Calculated properties

According to r²SCAN+rVV10, La$_8$GeAs$_3$Se$_4$ in R$\bar{3}$m has a bulk resistivity times mean free path along the axis where the product is largest of 24.1 ×10⁻¹⁶ Ω m².

According to r²SCAN+rVV10, Na2TlHgCl6 in R3 has a bulk resistivity times mean free path along the axis where the product is largest of 114 ×10⁻¹⁶ Ω m².

At the DFT-r2SCAN level, Ti$_3$TaZn$_2$ in Pmmm shows a bulk resistivity times mean free path along the axis where the product is largest of 37.2 ×10⁻¹⁶ Ω m².

At the DFT-r2SCAN level, YZrRh in Pmmn shows a bulk resistivity times mean free path along the axis where the product is largest of 55.0 ×10⁻¹⁶ Ω m².

According to DFT-r2SCAN, La$_2$RhPd in C2/m has a bulk resistivity times mean free path along the axis where the product is largest of 18.8 ×10⁻¹⁶ Ω m².

At the DFT-r2SCAN level, ZrBi in Cmcm shows a bulk resistivity times mean free path along the axis where the product is largest of 39.4 ×10⁻¹⁶ Ω m².

At the DFT-r2SCAN level, PdPt$_2$Bi$_2$ in R$\bar{3}$m shows a bulk resistivity times mean free path along the axis where the product is largest of 18.6 ×10⁻¹⁶ Ω m².

At the DFT-r2SCAN level, Sc$_6$NiIn$_2$ in P$\bar{6}$2m shows a bulk resistivity times mean free path along the axis where the product is largest of 57.7 ×10⁻¹⁶ Ω m² and a current spin polarisation P of 5 %.

According to r²SCAN+rVV10, Sr$_4$TlSb$_3$O in I4/mcm has a bulk resistivity times mean free path along the axis where the product is largest of 261 ×10⁻¹⁶ Ω m².

According to DFT-r2SCAN, Pd$_4$SnGe in Pnma has a bulk resistivity times mean free path along the axis where the product is largest of 24.7 ×10⁻¹⁶ Ω m².

At the DFT-r2SCAN level, Mg$_8$Au$_2$Sn in Cm shows a bulk resistivity times mean free path along the axis where the product is largest of 20.4 ×10⁻¹⁶ Ω m².

At the DFT-r2SCAN level, ScRhIn in Cmcm shows a bulk resistivity times mean free path along the axis where the product is largest of 17.9 ×10⁻¹⁶ Ω m².

At the DFT-r2SCAN level, Ni$_8$ZnGe$_2$ in C2/m shows a bulk resistivity times mean free path along the axis where the product is largest of 12.1 ×10⁻¹⁶ Ω m².

At the DFT-r2SCAN level, La$_2$Ge$_3$ in Immm shows a bulk resistivity times mean free path along the axis where the product is largest of 48.7 ×10⁻¹⁶ Ω m².

At the DFT-r2SCAN level, Sr2Pt6AlP in R-3m shows a bulk resistivity times mean free path along the axis where the product is largest of 94.7 ×10⁻¹⁶ Ω m².

At the DFT-r2SCAN level, Sc$_3$AuGa$_2$ in P4/mmm shows a bulk resistivity times mean free path along the axis where the product is largest of 29.2 ×10⁻¹⁶ Ω m².

At the DFT-r2SCAN level, MoCrRh4 in Amm2 shows a bulk resistivity times mean free path along the axis where the product is largest of 23.9 ×10⁻¹⁶ Ω m².

At the DFT-r2SCAN level, Sr$_5$Mg$_4$In in P4/mmm shows a bulk resistivity times mean free path along the axis where the product is largest of 22.2 ×10⁻¹⁶ Ω m².

At the DFT-r2SCAN level, Sc5Hf in Amm2 shows a bulk resistivity times mean free path along the axis where the product is largest of 30.5 ×10⁻¹⁶ Ω m² and a current spin polarisation P of 4 %.

At the DFT-r2SCAN level, SrCaMg in I4mm shows a bulk resistivity times mean free path along the axis where the product is largest of 15.1 ×10⁻¹⁶ Ω m².

At the DFT-r2SCAN level, NiCoAs$_2$S$_2$ in P2$_1$ shows a bulk resistivity times mean free path along the axis where the product is largest of 69.5 ×10⁻¹⁶ Ω m² and a current spin polarisation P of 100 %.

At the DFT-r2SCAN level, ScMg$_2$In$_4$ in Cmmm shows a bulk resistivity times mean free path along the axis where the product is largest of 20.9 ×10⁻¹⁶ Ω m².

At the DFT-r2SCAN level, NbS (niobium(II) sulfide) in Pnma shows a bulk resistivity times mean free path along the axis where the product is largest of 18.5 ×10⁻¹⁶ Ω m².

At the DFT-r2SCAN level, MnFe in P-3m1 shows a bulk resistivity times mean free path along the axis where the product is largest of 17.0 ×10⁻¹⁶ Ω m².